DFT results

a (110)-oriented Heusler ScPd2Ga surface (11.1 Å thick film) was studied in r²SCAN, where its electron work function equals 3.99 eV.